DFT results

Calculations on Sr2Ni9Ge (Cmmm) with DFT (r2SCAN) yield a magnetisation of 0.20 T and a spin polarisation at Fermi level of -48 %.

Calculations on Ba$_3$Fe$_2$TiO$_9$ (P-3m1, trigonal) with r²SCAN+U yield a magnetisation of 0.18 T.

Calculations on CaNi$_4$Cu (P-6m2, hexagonal) with DFT (r2SCAN) yield a magnetisation of 0.26 T and a spin polarisation at Fermi level of -59 %.

With DFT (r2SCAN), we obtain for Mn$_2$Co$_5$GeB$_2$ (P4/mbm, tetragonal) a magnetisation of 1.15 T and a spin polarisation at Fermi level of 10 %.

Calculations on huntite-type cerium scandium borate with r²SCAN+U yield a magnetisation of 0.053 T.

Calculations on Ni$_6$Cu$_2$Al (P4$_2$/mnm, tetragonal) with DFT (r2SCAN) yield a magnetisation of 0.24 T and a spin polarisation at Fermi level of -51 %.

Calculations on Ba$_3$LaMg$_4$ (P4/mmm, tetragonal) with DFT (r2SCAN) yield a magnetisation of 0.010 T and a spin polarisation at Fermi level of -7 %.

With DFT (r2SCAN), we obtain for Fe$_4$Co$_3$ (R-3m, rhombohedral) a magnetisation of 2.43 T and a spin polarisation at Fermi level of -42 %.

Calculations on Ba$_8$AsN$_4$ (C2/m, monoclinic) with r²SCAN+rVV10 yield a magnetisation of 0.022 T and a spin polarisation at Fermi level of 43 %.

Calculations on La$_4$CuZnRh$_2$O$_{12}$ (P-1, triclinic) with DFT (r2SCAN) yield a magnetisation of 0.14 T and a spin polarisation at Fermi level of -100 %.

With r²SCAN+U+rVV10, we obtain for K$_2$Tl$_2$CrCl$_6$ (C2/m, monoclinic) a magnetisation of 0.14 T.

Calculations on TaMoCo$_4$ (P-3m1, trigonal) with DFT (r2SCAN) yield a magnetisation of 1.11 T and a spin polarisation at Fermi level of -16 %.

Calculations on Y6MoSb2 (P-62m) with r²SCAN+rVV10 yield a magnetisation of 0.034 T and a spin polarisation at Fermi level of -18 %.

With DFT (r2SCAN), we obtain for YTiGe (P4/nmm, tetragonal) a magnetisation of 0.087 T and a spin polarisation at Fermi level of -35 %.

Calculations on CrCoIr$_2$ (Cmcm, orthorhombic) with DFT (r2SCAN) yield a magnetisation of 0.081 T and a spin polarisation at Fermi level of -30 %.

With DFT (r2SCAN), we obtain for Sr$_3$La (P6$_3$/mmc, hexagonal) a magnetisation of 0.063 T and a spin polarisation at Fermi level of 62 %.

Calculations on double perovskite NiMnSc$_2$O$_6$ with r²SCAN+U yield a magnetisation of 0.59 T.

Calculations on SrYbF$_5$ (C2/c, monoclinic) with DFT (r2SCAN) yield a magnetisation of 0.13 T.

With DFT (r2SCAN), we obtain for FeCo5 (P-1) a magnetisation of 2.17 T and a spin polarisation at Fermi level of -68 %.

Calculations on La5Sn2Sb (I4/mcm) with DFT (r2SCAN) yield a magnetisation of 0.16 T and a spin polarisation at Fermi level of 49 %.

Calculations on Na$_2$NiAlO$_4$ (P2/m, monoclinic) with r²SCAN+U yield a magnetisation of 0.15 T.

With DFT (r2SCAN), we obtain for Li$_2$MnScSe$_4$ (P2/m, monoclinic) a magnetisation of 0.29 T and a spin polarisation at Fermi level of 100 %.

With r²SCAN+rVV10, we obtain for Cs$_6$NbP$_4$ (P6$_3$mc, hexagonal) a magnetisation of 0.025 T and a spin polarisation at Fermi level of -81 %.

With r²SCAN+U+rVV10, we obtain for TlV$_2$Cl$_6$ (C2/m, monoclinic) a magnetisation of 0.24 T and a spin polarisation at Fermi level of 100 %.